First-principles data

formula  symmetry  case  theory  remark  result
gaseous SbH2Ph  -  name: dihydrido(phenyl)antimony  ωB97M-V without VV10//ωB97X-D3(BJ)  not checked against measurements  static isotropic electronic polarizability α_iso 17.0 Å3
GaN  -  oxygen interstitial, charge -1, spin 1/2, about Cs symmetry, nucleus: Ga with 5 N at 1.97 to 2.27 Å, 2.27 Å from the atom with the most spin  PBEsol on HSE06 geometries  this charge is never the stable one  ⁶⁹Ga quadrupole coupling constant 9.59 MHz; Voronoi spin population of the atom 0.011 electrons
gas-phase ion-pair formation e⁻ + HiPr-amd → (CH3)2CHNC(CH3)NH⁻ + iPr⁺ + e⁻  -  parent molecule: N,N'-diisopropylacetamidine  r2SCAN-D4//ωB97X-D3(BJ)  not checked against measurements  thermochemical reaction threshold ΔE(0 K) 8.57 eV
Ru₂Si  Pnma  free-standing (100) nanofilm (thickness 0.44 nm), 10 atomic layers, Ru termination top and bottom, bulk-truncated d12(Ru–Si) = 0.18 Å  RPBE on rescaled r2SCAN geometries  functionals differ widely on its moments  largest atomic moment, m_max 0.20 Bohr magnetons; min. on-site moment μ_min (negative if antiparallel to μ_max) -0.01 Bohr magnetons; net magnetic moment per 10-atom cell (sum of atomic moments) 0.86 Bohr magnetons
OH-terminated amorphous SiO₂ (4.1 OH nm⁻²)  -  phenylphosphonic acid adsorbed, simulation cell cross-section 1.45 nm²  transition-state theory on ωB97M-V//r2SCAN+rVV10  not checked against measurements; one patch of a glass that a learned potential made; the slab has a lower form  Arrhenius Ea for molecular desorption at 250 °C 1.61 eV; log10 of the rate coefficient for molecular desorption in s⁻¹ at 150 °C 0.6; log10 of the rate coefficient for molecular desorption in s⁻¹ at 250 °C 4.3; log10 of the rate coefficient for molecular desorption in s⁻¹ at 350 °C 6.8; log10 of the rate coefficient for molecular desorption in s⁻¹ at 450 °C 8.6
OH-terminated amorphous HfO₂ (6.7 OH nm⁻²)  -  inhibitor layer of trimethylamine (bound by NMe3 → NMe3*), 1.19 nm² supercell, coverage of 0.8 molecules/nm²  transition-state theory on ωB97M-V//r2SCAN+rVV10  r2SCAN+rVV10 missed its lab check on layers' densities and losses; one patch of a glass that a learned potential made; this layer may not form  log10 of the rate coefficient for molecular desorption in s⁻¹ at 150 °C 3.3; log10 of the rate coefficient for molecular desorption in s⁻¹ at 250 °C 6.0; log10 of the rate coefficient for molecular desorption in s⁻¹ at 350 °C 7.8; log10 of the rate coefficient for molecular desorption in s⁻¹ at 450 °C 9.0
NH adlayer on the Al/Rh-terminated RhAl(110) surface  -  cell cross-section 1.01 nm^2  rev-vdW-DF2  -  work function at a coverage of 1.0 per nm² 4.72 eV; mean Bader charge per adsorbate at 1.0 per nm² -1.31 e; work function at a coverage of 4.0 per nm² 4.04 eV; mean Bader charge per adsorbate at 4.0 per nm² -1.33 e; work function at a coverage of 5.9 per nm² 3.66 eV; mean Bader charge per adsorbate at 5.9 per nm² -1.33 e
an O vacancy in amorphous Ga2O3  -  180-atom sample no. 6, Fermi level at the conduction band minimum, against ½O2  HSE06 hybrid DFT  a learned potential made the glass; not checked against measurements; corrected for the glass's own relaxation  minimum formation energy among the sites for charge +2 3.48 eV
a single Mo adatom at a close-packed step, with In in every second site of its edge, of Mo(110)  -  -  DFT (PBEsol)  the same calculation in r2SCAN+rVV10 missed its lab check on metal adatoms; the adatom is metastable, as it's lower once it enters or rearranges the surface; the added element's arrangement is assumed  step-foot adsorption energy, E_ads = E(slab+atom) − E(slab) − E(atom) -6.514 eV
I substituting for one Si atom in the top layer of the Co/Si-terminated CoSi₂(110) surface  -  structural relaxation displaces iodine from the site  RPBE on rescaled rev-vdW-DF2 geometries  the same calculation in rev-vdW-DF2 missed its lab check on pure metals  I_Si defect formation energy with chemical potentials fixed by gas-phase HI minus ½ H₂ for I and the elemental solid for Si 0.04 eV; solute segregation energy (zero at the corresponding site 3.8 Å deep, negative where this site is more stable) -3.99 eV
amorphous Al2O3 with 7.2 OH per nm²  -  reaction O-H* + WOCl4 → O-WOCl3* + HCl, 1.11 nm² cell  r2SCAN+rVV10  one patch of a glass that a learned potential made; other bonds change too; the slab has a lower form  dTS(H–Cl) of the bond formed in the reaction 1.52 Å; dTS(W–O) of the bond formed in the reaction 1.88 Å; dTS(O–H) of the bond cleaved in the reaction 1.26 Å; dTS(W–Cl) of the bond cleaved in the reaction 3.13 Å; lower limit on the imaginary-mode wavenumber at the TS 663 1/cm; zero-point energy correction to the transition-state energy relative to the separated reactants -0.08 eV
reaction TiCl(NH₂)(g) + e⁻ → TiCl(g) + NH₂⁺(g) + 2e⁻  -  -  B2GP-PLYP-D3(BJ)//ωB97X-D3(BJ)  not checked against measurements  thermochemical reaction threshold ΔE(0 K) 15.13 eV
Cu at the Σ5 (210)[001] symmetric tilt grain boundary in fcc Ir  -  substituting for Ir, 3.03 solute atoms per nm²  r2SCAN meta-GGA  -  closest Cu-Ir approach 2.59 Å; copper solute charge by Bader partitioning 0.38 e; segregation-induced normal expansion of the grain boundary, relative to the undecorated boundary -0.06 Å
isolated system of one neutral fluorine atom and one neutral selenium atom  -  most stable electronic state found, E = 0 for the dissociated atoms  scalar-relativistic CCSD(T)  not checked against measurements  potential energy of interaction with the atoms 1 Å apart 38.94 eV; potential energy of interaction with the atoms 1.1 Å apart 20.25 eV; potential energy of interaction with the atoms 1.2 Å apart 9.459 eV; potential energy of interaction with the atoms 1.3 Å apart 3.275 eV; potential energy of interaction with the atoms 1.4 Å apart -0.201 eV; potential energy of interaction with the atoms 1.5 Å apart -2.072 eV
β-Si₃N₄(0001) surface with 6.0 NH₂ and 6.0 NH groups per nm²  -  C atom (in C9H24HfN3; bonded to 2 H, N and C; one of 3 alike) of the adsorbed product of the step N-H* + Hf(NEtMe)4 → N-Hf(NEtMe)3* + HNEtMe, areal coverage of 0.67 per square nanometer  r2SCAN ΔSCF on r2SCAN+rVV10 geometries  its lab check passed, but had no case like this; the product may have lower forms  EB(C 1s) (adsorbate-free surface E_vac = 0, calibrated to one experimental line) 289.44 eV
Si-terminated fluorite NiSi2(111) / about 10 Å of melt-quenched TaN / Si-terminated fluorite NiSi2(111) junction  -  lowest-energy of 3 small supercells, listed bottom upward, close-packed rows parallel, leads in a twin relation  LAK + Landauer transport  the same calculation in r2SCAN missed its lab check on sharp joins of pure metals; a learned potential made the glass  specific resistance 10.4 fΩ m²; electron reflection coefficient R (mean) 85.0 %; Landauer conductance per unit area 0.08205 ×10¹⁵ S/m²